Computed values

1. F-passivated 2×1 Si(100) surface with each dimer atom capped by a single F, one impact of a neutral 5 eV F atom, incident along the surface normal, aim point 0.1 Å from the topmost Si, trajectory 0.59 Å from F (1.5 Å above the top) and 0.10 Å from a top Si, T = 0 K, depth measured down from the topmost host atom (negative above): r2SCAN molecular dynamics (remark: one trajectory, not a mean) nearest-neighbor distance of the projectile at t = 1.2 fs 2.83 Å, nearest-neighbor distance of the projectile at t = 9.9 fs 2.22 Å, nearest-neighbor distance of the projectile at t = 18.8 fs 1.66 Å, nearest-neighbor distance of the projectile at t = 32.9 fs 1.81 Å, nearest-neighbor distance of the projectile at t = 48.7 fs 2.24 Å, nearest-neighbor distance of the projectile at t = 66.1 fs 2.00 Å
2. β-Si₃N₄(0001) with 6.0 NH₂ and 6.0 NH per nm² after 4.0 NH₂ per nm² were exchanged for F, one impact of a neutral 25 eV Ar atom, incidence: normal, impact parameters: 1.43 Å (F, 0.2 Å deep) and 1.64 Å (H, 0.8 Å deep), slab temperature: 0 K, depth origin: topmost host atom, positive downward: r2SCAN molecular dynamics (remark: one trajectory, not a mean) nearest-neighbor distance of the projectile at t = 41.9 fs 2.02 Å, nearest-neighbor distance of the projectile at t = 64.4 fs 2.45 Å, nearest-neighbor distance of the projectile at t = 120.1 fs 2.47 Å, nearest-neighbor distance of the projectile at t = 165.5 fs 2.15 Å, nearest-neighbor distance of the projectile at t = 202.3 fs 2.93 Å, nearest-neighbor distance of the projectile at t = 237 fs 3.42 Å